Calculated properties

Cu2 Nb1 O8 Sm1 Sr2 (space group I4/mcm) was studied in r2SCAN shifted to the HSE06 gap, where its refractive index perpendicular to the c axis at 589 nm equals 2.49 and its index of refraction along c at a wavelength of 589 nm equals 2.12. Ba1 Ge2 Ru2 (space group I4/mmm) was studied in r2SCAN, where its real permittivity ε′ at 633 nm equals 6.6 and its ε″(633 nm) equals 12.